Simulation summary

With DFT-PBEsol, we obtain for Rb2Ca2AsSb (#99) (biaxially strained by +1.5% in the (001) plane) a lattice parameter along the a axis of 5.292 Å and a cell length c of 8.049 Å.